Computed values

1. Sr5Ca3Ru2N8 (P1): Hartree-Fock theoretical band gap 7.40 eV
2. CdSc2InN (P4/mmm): DFT-HSE06 theoretical band gap 0.00 eV